Ti<sub>2</sub>N (dititanium nitride) in P4<sub>2</sub>/mnm, No. 136, vacancy-mediated migration of Na, substitutional on the Ti site, paired with V_Ti by r2SCAN meta-GGA (remark: not checked against measurements; activation energies built on it missed their lab check) → migration energy along [001] 2.39 eV, upper-bound activation energy for migration in three dimensions 2.67 eV, E<sub>saddle</sub>,max (solute hops) − E<sub>min</sub> (solute–vacancy pair) 0.83 eV
Mo(CO)₆ on hydroxylated β-phase Ga₂O₃(010), 5.8 terminal and 5.8 bridging OH per nm², molecular adsorption, coverage 0.73 nm⁻² by r2SCAN+rVV10 → adsorption-induced deformation energy of the surface 0.09 eV, adsorbate preparation energy 0.02 eV, adsorbate-surface interaction energy relative to the deformed fragments -0.88 eV, non-local dispersion part of the adsorption energy -0.51 eV
IrO2 in P42/mnm, Au migration by the interstitial mechanism by r2SCAN meta-GGA (remark: a structure wasn't relaxed in its final electronic state) → Bader charge on Au at the saddle point 0.61 e, local magnetic moment on Au in the transition state 0 Bohr magnetons, saddle-point relaxation volume 14.2 Å3, d<sub>min</sub>(Au-O) at the TS 2.09 angstrom, d<sub>min</sub>(Au-Ir) at the TS 2.47 angstrom
zinc-blende GaP in F-43m, N on P's site next to O on P's site, charge +1, Cs symmetry, local vibrational mode: the highest of 6, mainly a stretch of Ga-N by r2SCAN meta-GGA → harmonic frequency 553 cm-1, harmonic vibrational frequency (64-site supercell, single k-point) 548 cm-1, localised-mode wavenumber in the harmonic approximation for ¹⁵N rather than ¹⁴N on the defect's N site 536 cm-1
the gas-phase silylation MoH2Cp2 + SiHCl3 → MoH(SiCl3)Cp2 + H2 by PBE0-D3(BJ)//ωB97X-D3(BJ) (remark: not checked against measurements) → enthalpy of reaction at 298 K -77.9 kJ mol⁻¹
Q³ α-cristobalite SiO<sub>2</sub>(101) surface (4.9 SiOH nm⁻²), band of the symmetric Hf-C stretch of CH bonded to two C and Hf (mixed with the skeletal bend at Hf bonded to five C and three O; one mode per cell) at the reacting site after the step O-Hf(C5H5)(NMe2)(OH)* + H2O → O-Hf(C5H5)(OH)2* + HNMe2 (earlier: HfCp(NMe2)3 binds at O-H and loses NMe2 as HNMe2, then H2O replaces the grafted group's NMe2 with OH, releasing HNMe2), 1.6 nm² surface cell by rev-vdW-DF2 (remark: the product may have lower forms) → mean bond length ⟨r⟩ of the stretching bonds 2.511 angstrom
gaseous NbCl5(CO), name: carbonylpentachloroniobium by binary-encounter-Bethe (BEB) theory on G0W0 levels//ωB97X-D3(BJ) (remark: not checked against measurements) → electron-impact total ionization cross section (TICS) at 100 eV 23.4 Å², electron-impact total ionization cross section (TICS) at 200 eV 18.3 Å², electron-impact total ionization cross section (TICS) at 500 eV 10.6 Å², electron-impact total ionization cross section (TICS) at 1000 eV 6.41 Å²
Pt(111) surface, no adsorbates or surface termination groups, reaction Pt(MeCp)Me3 → Pt(MeCp)Me2* + Me* (dissociative adsorption), 1.07 nm² supercell by RPBE//r2SCAN+rVV10 (remark: not checked against measurements; its electronic state is in doubt) → energy of the product relative to the separated reactants 0.38 eV
regular Al-O bond near the o-HfO<sub>2</sub>(100)/a-Al<sub>2</sub>O<sub>3</sub> interface, 1.1 Å into the amorphous Al2O3 from interface 1, total charge 0, reaction: Al-O + H2 → Al-H + H-O by RPBE + transition-state theory with a kT/h prefactor (remark: one path at one site in one model; may include a change elsewhere in the stack; r2SCAN's zero-point terms may not suit the hybrids; not checked against measurements) → log10 of the ZPE-corrected forward rate constant in s⁻¹ at 125 °C 5.8, log10 of the ZPE-corrected forward rate constant in s⁻¹ at 400 °C 8.9, log10 of the reverse-reaction rate per second with zero-point vibrational energy correction, 125 °C 8.2, log10 of the reverse-reaction rate per second with zero-point vibrational energy correction, 400 °C 10.4
4H-carborundum, Cl substitutional on C complexed with an Al substitutional on Si (Cl<sub>C</sub>–Al<sub>Si</sub>), 4H polytype, charge -1, spin 1/2, on the hexagonal site of C and the quasi-cubic site of Si, about C1 symmetry, nucleus: Al with 3 C at 1.92 to 1.93 Å and 1 Cl at 2.25 Å, part of the defect, 3.8 Å from the atom with the most spin by HSE06 hybrid DFT → ²⁷Al quadrupolar coupling constant 25.2 MHz, quadrupolar asymmetry parameter η<sub>Q</sub> 0.09, spin density integrated over the atom's Voronoi cell 0.000 electrons
β-Si<sub>3</sub>N<sub>4</sub>(0001) with surface densities of 6.0 NH<sub>2</sub>/nm² and 6.0 NH/nm², etch step (*N)2(*NH)SiF + HF(g) + iPrOH(g) → (*N)2SiF2···*NH2 + CH3(CH(CH3)(OH))(g) (HF adding across the Si-N back bond (to *NH), with iPrOH as the proton's relay), 1.50 nm² supercell by ωB97M-V//r2SCAN+rVV10 (remark: r2SCAN+rVV10 missed its lab check on barriers) → barrier height measured from the adsorbed state 1.46 eV, E<sub>TS</sub> − E<sub>separated</sub> reactants 0.17 eV, E<sub>a</sub>,rev (from the adsorbed products) 0.67 eV, overall activation energy with desorption included, taken as the largest climb from any state to a later one 1.51 eV
gaseous Hf(C5H9N2)4 (C5H9N2 has SMILES CC(=N)C=C(C)[NH-]), from the crystal with space group P21/c, 8 formula units per primitive cell, hypothetical packing copied from the Zr analogue by rev-vdW-DF2 → total dipole moment 0.00 D, ⟨Hf–N⟩ 2.277 angstrom
NiSi(010) (clean surface, Pnma indexing, b = shortest axis), Si atom (in C3H10NSi; bonded to N and 3 C) of reacted SiMe3(NHSiMe3) (split into C3H9Si (on Si) and C3H10NSi (on Si)), surface coverage 0.44 nm⁻² by PBEsol ΔSCF on r2SCAN+rVV10 geometries (remark: not checked against measurements; the thin slab distorts; the surface is metastable, as it has a lower form; other products may be lower) → core-level Si 2p3/2 binding-energy shift (relative to Si bonded to N and 3 C in gaseous SiMe3(NHSiMe3), after adding the adsorbate-free surface's work function) -0.76 eV
interfacial Si in the Ir(111)/Si<sub>3</sub>N<sub>4</sub>(0001) coincidence interface (beta polymorph of Si<sub>3</sub>N<sub>4</sub>), site of lowest segregation energy, one solute atom per 1.60 nm², near-coincidence match of 25:3 surface cells, in-plane rotation 30°, misfit accommodated by straining Si<sub>3</sub>N<sub>4</sub> 3.2% and 3.2% by r2SCAN meta-GGA (remark: an idealized interface, with no sites tried inside the Si3N4) → shortest Si-Ir distance from the solute 2.50 angstrom, Si solute Voronoi volume 12.2 Å3
rhombohedral lanthanum aluminum oxide, Co substitutional on Al (Co<sub>Al</sub>), μ<sub>tot</sub>(q = 0) = 0 μB, μ<sub>tot</sub>(q = -1) = 1 μB, q = -1 in a metastable atomic configuration by HISS + one-dimensional multiphonon theory with HSE06 coupling (remark: a lower electronic state was found; a real capture probably passes through an excited state; other routes probably dominate; such values missed their lab check badly, and real capture can be far faster) → direct nonradiative multiphonon hole capture cross section at room temperature, initial charge state -1 3.2e-23 cm²
reaction Ni(dmap)* → Ni(CH3N(CH3)CH2C(CH3)O)* + H* on Al-terminated Ni2Al3(10-11), dmap: 1-dimethylamino-2-propoxide by r2SCAN+rVV10//rev-vdW-DF2 (remark: this method puts whole depositions too far uphill) → ΔE of reaction with adsorbates at infinite separation 0.46 eV